CsRb2K2H5 (C2/m, No. 12); SevenNet-l3i5 (machine-learned potential); lowest ω_opt(Γ) (< 0 if imaginary) 45.63 cm-1
Sn3Pb2S2Se3 (Imm2); HSE06; average volume per atom 27 Å³/atom
KSrAs (F-43m, No. 216); GW (G0W0 from HSE06); calculated Eg (direct) 2.548 eV
In4AlN3Sb2 (Cm, No. 8); PET-OMat-S (machine-learned potential); Γ-point frequency of the computational cell's topmost phonon branch 702.5 cm-1
BaMg2O3 (Immm, No. 71), under biaxial strain of -0.8% in the (100) plane; r2SCAN; calculated Eg (direct) 4.111 eV
K2Li2PtO4 (C2/m, No. 12); HSE06; calculated electronic band gap 3.1 eV
MgNi2Al (Fm-3m, No. 225); MS2; calculated electronic band gap 0.0 eV
In4PNSb2 (Amm2, No. 38); PBEsol; B0 57 GPa
HfTaSi (P4/nmm, No. 129); r2SCAN; average volume per atom 18 Å³/atom
Hg2SnSiAs4 (I-4, No. 82), under biaxial strain of +2% in the (001) plane; r2SCAN; strain energy Es 4.695 meV atom⁻¹; mean in-plane stress (negative in compression) 1.394 GPa
Ta8MnMo (P-1, No. 2), under 10 GPa pressure; MACE-MPA-0 (machine-learned potential); lowest ω_opt(Γ) (< 0 if imaginary) 107.0 cm-1
Sc2AgAl (P4/mmm, No. 123), keeping the Sc2CuAl lattice; vdW-DF2; calculated electronic band gap 0.0 eV